{"formula": "LuZr₄Ga₃", "sg": "Cmcm", "xc": "r²SCAN", "largest site-resolved magnetic moment [μ_B]": 0.26, "saturation magnetization [T]": 0.00, "Fermi-level spin polarization magnitude [%]": 0.0, "energy change from FM to the most stable non-FM ordering [meV per magnetic atom]": -7}
{"formula": "MgTi2TaN5", "sg": "Cm", "xc": "r2SCAN+rVV10", "magnetization M [μB per atom]": 0.00}
{"formula": "TlAu3S2", "sg": "P-3m1", "case": "element: Tl", "xc": "PBEsol, harmonic", "lowest Γ-point optical phonon frequency (PBEsol, negative if imaginary) [cm⁻¹]": 13, "highest zone-centre vibrational frequency in PBEsol neglecting LO–TO splitting [cm⁻¹]": 345, "lowest cell-doubling zone-boundary phonon frequency from PBEsol (imaginary frequencies given as negative) [cm⁻¹]": -5, "highest phonon frequency calculated with PBEsol [cm⁻¹]": 348}
{"formula": "NbVNi₂Sn₂", "sg": "P6₃/mmc", "xc": "r²SCAN", "theoretical band gap [eV]": 0.00}
{"formula": "K₂MnCl₆", "sg": "Fm-3m", "xc": "r2SCAN+U+rVV10", "magnetization M [μB per atom]": 0.00}
{"formula": "Cs₃ZnICl₄", "sg": "I4/mcm", "xc": "r2SCAN+rVV10", "magnetization M [μB per atom]": 0.00}
{"formula": "LiCl", "sg": "P6₃/mmc", "xc": "r2SCAN0", "theoretical direct band gap [eV]": 9.08, "crystallographic density D_x [g/cm^3]": 2.14, "energy relative to the most stable decomposition products [meV per atom]": 17, "measured": "LiCl (rock salt, Fm-3m): band gap 9.4 eV (mostly low-temperature values); LiCl (rock-salt, Fm-3m): density 2.07 g/cm³"}
{"formula": "spinel NiFe2O4", "sg": "Fd-3m", "xc": "r²SCAN", "theoretical band gap [eV]": 0.77}